HSE06 hybrid DFT run on Cu2ZnGeS2Te2 (space group C2, No. 5), biaxially strained by +1.2% in the (001) plane finished: atomic volume = 23 A^3/atom
PET-OMat-S (machine-learned potential) run on Nb3ZrBi2P2 (space group P3m1, No. 156) finished: B0 = 118 GPa
PET-OMat-S (machine-learned potential) run on Ta4Au (space group Fmmm, No. 69) finished: atomic volume = 18 A^3/atom
DFT-LDA run on Nb2MoIr (space group Fm-3m, No. 225) finished: C44 = 102.4 GPa, Poisson's ratio νH in the Hill approximation = 0.334, speed of sound (longitudinal, polycrystalline) = 5.648 km/s, transverse sound velocity vt of the polycrystalline aggregate = 2.821 km/s, Debye temperature from elastic constants = 376.8 K